At the PBEsol on HSE06 geometries level, Ca on Al's site in α-Al2O3 in R-3c (charge +1, spin 1, about C1 symmetry, nucleus: Al with 6 O at 1.85 to 1.97 Å, 1.87 Å from the atom with the most spin) shows a ²⁷Al quadrupolar coupling constant of 1.28 MHz and an atomic spin population (Voronoi partitioning) of -0.003 electrons.
At the r2SCAN on HSE06 geometries level, a complex of Al-site Be and Al-site Ge in 2H-aluminum nitride (charge +1, spin 1/2, about C1 symmetry, nucleus: Al with 4 N at 1.87 to 1.90 Å, 1.89 Å from the atom with the most spin) shows a ²⁷Al quadrupolar coupling constant of 4.86 MHz and an atomic spin population (Voronoi partitioning) of -0.004 electrons.